HSE06 hybrid DFT predicts that the B(Si)–Sc(Si) pair in 4H-SiC (4H polytype, charge -1, spin 1/2, on the hexagonal site of Si and the quasi-cubic site of Si, about Cs symmetry, nucleus: Sc with 5 C at 2.09 to 2.81 Å, part of the defect, 2.15 Å from the atom with the most spin) (remark: transition-metal guests' couplings missed their lab check) has an isotropic ⁴⁵Sc hyperfine coupling a of 103 MHz and an axial ⁴⁵Sc hyperfine coupling b (A∥ = a + 2b) of 31.7 MHz.